[r2SCAN] gallium arsenide, complex of a Se atom occupying an As lattice site and a C atom occupying an As lattice site, charge 0, atom: Ga with 1 C at 2.02 Å, 2 As at 2.49 Å and 1 Se at 2.69 Å, 2.0 Å from the defect: ground-state q_Bader(Ga) = 0.85 e, Bader charge difference Δq of Ga (defective minus pristine crystal) = 0.18 e
[HSE06] ferroelectric LiNbO3 (R3c), Fe on Nb's site (remark: this charge state isn't settled): shortest Fe–O bond length, q = -2 = 1.93 Å, off-center displacement of Fe (charge state -2) = 0.01 Å, shortest Fe–O bond length, q = -3 = 2.01 Å, off-center displacement of Fe (charge state -3) = 0.10 Å, shortest Fe–O bond length, q = -5 = 1.99 Å, off-center displacement of Fe (charge state -5) = 0.09 Å
[optB86b-vdW on r2SCAN geometries] W2C (P-31m), Cd migration by the interstitial mechanism (remark: not checked against measurements): in-plane migration barrier, (001) plane = 1.28 eV, migration barrier in all three dimensions = 3.13 eV, transition-state solution energy of Cd, highest saddle, vs. elemental bulk Cd = 8.15 eV
[harmonic transition-state theory on r2SCAN+rVV10//rev-vdW-DF2] the reaction AlCl3* → AlCl2* + Cl* on Al-terminated θ-CuAl2(001) precovered with 2.2 hfac per nm², 1.83 nm² cell, hfac: hexafluoroacetylacetonate (remark: the same calculation in rev-vdW-DF2 missed its lab check on clean surfaces' barriers; the layer rearranges into a lower form than its reference; the surface itself rearranges; counts from the reactant's rearranged layer; the search may have missed a lower arrangement of the layer; may be too fast, as any rise to the separated fragments isn't counted): log₁₀ of the forward rate constant kf (s⁻¹) at 200 °C = 7.1, log₁₀ of the forward rate constant kf (s⁻¹) at 300 °C = 8.1, log₁₀ of the forward rate constant kf (s⁻¹) at 400 °C = 8.8
[r2SCAN] TiO2 (I41/amd), anatase structure, in tension along [110], other stresses relaxed (remark: not checked against measurements; approximate; only a few wavevectors were tested): Cauchy stress at the first lattice instability (elastic type) = 9.93 GPa, tensile ε_eng at instability onset = 5.4 %
[PBEsol on HSE06 geometries] bixbyite yttrium oxide, complex of a N atom occupying an O lattice site and a N atom occupying an O lattice site, spin-1/2 center with charge +1 and roughly C2 symmetry: total spin population on the N atoms = 0.85 electrons, total spin population on the O atoms = 0.04 electrons, total spin population on the Y atoms = 0.11 electrons
[RPBE on r2SCAN+rVV10 geometries] isolated Sc atom on defective free-standing ML 1T-HfSe2 (one V_Se, upper Se sublayer) (remark: not checked against measurements; may not be converged): Ea for penetration of the sheet from above, from the landing site = 1.74 eV, energy barrier for penetration through the sheet from below, measured from the landing site = 1.74 eV
[DD-r2SCAN] ZnTe (F-43m), Co on Zn's site, in its lowest form at each charge (remark: not checked against measurements): V_rel (q = 0) = -1.6 Å³, slope of the defect formation energy versus biaxial strain in the (001) plane (tensile positive) for charge state 0 = 5 meV/%, formation energy change per unit tensile strain under [110] uniaxial stress, defect charge 0 = 2 meV/%
[r2SCAN+rVV10//rev-vdW-DF2] conversion of adsorbed Hf(NH)Cl4 to adsorbed Hf(HCl)NCl3 on the Hf/N-terminated HfN(100) surface (remark: the same calculation in rev-vdW-DF2 missed its lab check; a lower path, on which other bonds change too, may exist; only an estimate, as no saddle converged): activation barrier relative to the adsorbed reactant = 3.99 eV
[HSE06] As vacancy near the heterointerface of In0.5Ga0.5P grown pseudomorphically on GaAs(001), 4.9 Å into the GaAs from interface 1, site bonded to 4 Ga (remark: one site in one model; one charge is only metastable; this method missed its lab check): defect level above the GaAs VBM for a change of charge from +2 to +1 with atoms frozen in the initial-state geometry = 0.41 eV, ionic relaxation energy in charge state +1 after a vertical transition from charge state +2 = 0.66 eV, mass-weighted distortion ΔQ (+2/+1) = 10.7 amu^½ Å
[r2SCAN] amorphous indium gallium zinc oxide with an atomic ratio of In:Ga:Zn = 2:1:3, O atom (bonded to 1 In, 1 Ga and 1 Zn; 2.92 Å from the defect) at an O vacancy holding one H (charge -1; as H on metal; the missing O was bonded to 2 In and 2 Zn; nearest metals In at 2.2 Å, In at 2.3 Å, Zn at 2.4 Å, Ga at 2.9 Å and Zn at 3.0 Å) (remark: such values missed their lab check; a learned potential made the glass; it may ionize in a larger cell; metals trap two of the electrons, and in HSE06 such forms are almost never as stable as charge +1): ¹⁷O quadrupolar coupling constant C_Q = 4.75 MHz, asymmetry ηQ of the quadrupole coupling tensor = 0.33
[PBEsol on rescaled r2SCAN geometries] tetragonal Ta4N5 (I4/m), oxygen trapped by the nitrogen vacancy, minimum-energy N position, O coordination: 5 Ta + 1 N (remark: not checked against measurements): binding energy Eb between the vacancy and the O interstitial (zero-point vibrations omitted, positive if binding is favourable) = 5.19 eV, trapping energy of interstitial oxygen at the vacancy (positive if trapping is favourable, including r2SCAN zero-point energy) = 5.23 eV
[PBEsol on HSE06 geometries] C (Fd-3m), As on C's site next to Be on C's site, charge 0, spin 1/2, about C3v symmetry, nucleus: C with 3 C at 1.52 Å and 1 As at 1.80 Å, 1.8 Å from the atom with the most spin, mean of 3 alike: isotropic HFCC for ¹³C = 7.62 MHz, ¹³C anisotropic hyperfine parameter b (A∥ = a + 2b) = 2.84 MHz, N↑ − N↓ in the atom's Voronoi cell = 0.022 electrons
[DD-RSH-CAM] sinoite (disilicon dinitride oxide), Cl atom occupying a N lattice site (remark: a charge may not be stable; the carriers may be the host's own): minimum stable charge state = -3 e
[r2SCAN] amorphous oxide of In and Ga in the atomic ratio 3:1, In atom (bonded to 6 O; 3.39 Å from the defect) at an O vacancy holding two H (charge 0; as two H on metals; the missing O was bonded to 3 In and 1 Ga; nearest metals In at 2.1 Å, Ga at 2.2 Å, In at 2.3 Å, In at 2.4 Å and In at 3.3 Å) (remark: not checked against measurements; a learned potential made the glass; with the core hole its sign may differ): ΔEB(In 1s, initial state) with respect to the pristine-film In average = -0.41 eV, initial-state In 1s core-level shift (CLS) from the same atom's binding energy in the pristine structure = 0.00 eV
[HSE06 + one-dimensional multiphonon theory] tetragonal hafnium silicate (I41/amd), Ti atom occupying a Hf lattice site, net magnetization 1 μB (q = -1), 2 μB (q = -2) (remark: the carrier changes its orbital on the way; from an extrapolated curve; the repulsion is overstated; such values missed their lab check badly, and real capture can be far faster): σn (direct multiphonon, 300 K, q = -1) = 8.8e-20 cm², σn (direct multiphonon, 150 K, q = -1) = 5.1e-21 cm², σn (direct multiphonon, 450 K, q = -1) = 3.2e-19 cm², direct multiphonon electron capture coefficient at 300 K for the defect in charge state -1 = 4.1e-13 cm³/s, thermal activation energy of σn near 300 K, electron capture at q = -1 = 0.09 eV
[PBEsol on HSE06 geometries] ordered Hf0.5Zr0.5O2 (Pc), complex of a N atom occupying an O lattice site and a La atom occupying a Zr lattice site, polar orthorhombic phase, Hf and Zr in alternate (001) planes, charge +1, spin 1/2, on the O site with 2 Hf and 2 Zr at a mean 2.19 Å, about C1 symmetry, nucleus: La with 7 O at 2.26 to 2.73 Å and 1 N at 2.67 Å, part of the defect, 2.67 Å from the atom with the most spin: N↑ − N↓ in the atom's Voronoi cell = 0.005 electrons
[LDA on r2SCAN+rVV10 geometries] short-circuited TiN(111)/AlN(0001)/TiN(111) capacitor with a wurtzite film and Ti-terminated electrodes, 8 cation planes thick, rock-salt TiN strained to fit the film, abrupt single-domain model, with 1/3 N removed for each outermost cation at its top interface (remark: not checked against measurements; sensitive to spin): change in mean electron barrier of both interfaces on polarization reversal (Pup − P_down) = 0.20 eV
[transition-state theory on r2SCAN+rVV10] single Re adatom on the Cu(110) surface (remark: this method missed its lab check on barriers; the adatom is metastable, as it's lower once it enters or rearranges the surface; functionals disagree on its spin; the prefactor is assumed, and may be tenfold off; only a scale, as the barrier is under 3 kT): exchange frequency per pathway with a surface atom at 250 °C = 3.5e+11 s⁻¹, exchange frequency per pathway with a surface atom at 400 °C = 5.8e+11 s⁻¹
[HSE06 on r2SCAN geometries] amorphous oxide of In and Ga in the atomic ratio 1:2, O atom (of a hydroxyl; neighbours Ga at 1.90 Å (which has 4 O), Ga at 1.95 Å (5 O); H at 1.002 Å; 1.0 Å from the defect) at interstitial H (charge +1; as a hydroxyl; nearest metals Ga at 2.2 Å, Ga at 2.4 Å, Ga at 2.5 Å, In at 2.9 Å and Ga at 3.3 Å) (remark: such values missed their lab check; a learned potential made the glass; the sign means little, as η is near 1): ¹⁷O quadrupolar coupling constant C_Q = 4.96 MHz, asymmetry ηQ of the quadrupole coupling tensor = 0.90
[transition-state theory on r2SCAN+rVV10] isolated Ti adatom on Au(111) under 3% biaxial tensile strain (remark: not checked against measurements; the adatom is metastable, as it's lower once it enters or rearranges the surface; functionals disagree on its spin): adatom hop rate per path along the easy diffusion direction at 25 °C = 3.3e+10 s⁻¹, adatom hop rate per path along the easy diffusion direction at 100 °C = 8.7e+10 s⁻¹
[r2SCAN] hexagonal aluminum nitride (P63mc), substitutional V on the Al site at a pure-edge threading dislocation (b = a), Burgers vector 1/3⟨11-20⟩, line along [0001], glide plane (1-100), core structure: 4 ring, one defect per 10.0 Å of line: distance between vanadium and its closest atom in the bulk, charge 0 = 1.97 Å, Löwdin atomic charge on V in the bulk (q = 0) = 1.22 e, Hirshfeld magnetic moment of V in the bulk in charge state 0 = 1.73 μ_B, V_rel in bulk (charge state 0) = 3.6 Å³
[r2SCAN on HSE06 geometries] gallium nitride, interstitial W atom, charge +2, spin 1, about Cs symmetry, nucleus: Ga with 4 N at 1.90 to 2.00 Å, 2.84 Å from the atom with the most spin, mean of 2 alike (remark: the isotropic part lacks core polarization; in a test radical the isotropic part was over 25% off the all-electron value): isotropic hyperfine parameter a(⁶⁹Ga) = 35.8 MHz, anisotropic part (A∥ − a_iso)/2 of the ⁶⁹Ga hyperfine interaction = 2.20 MHz
[DD-PBE0 on HSE06 geometries] monoclinic ZrO2 (P21/c), Ta on Zr's site next to a vacancy of O, charge 0, spin 1/2, on the O site with 4 Zr at a mean 2.21 Å, about C1 symmetry, nucleus: Zr with 6 O at 2.04 to 2.31 Å, 3.32 Å from the atom with the most spin: N↑ − N↓ in the atom's Voronoi cell = 0.027 electrons